HgCdSeTe [P2221]
functional: Stillinger-Weber (force field)
energy relative to the Pmm2 order: 0.113 meV/atom

ordered InP0.5Sb0.5 [P-4m2], P-4m2 order with 67% unlike pairs
functional: LDA
remark: doubtful: it includes the strain energy of another functional's geometry
energy relative to the Pmm2 order: 3.732 meV/atom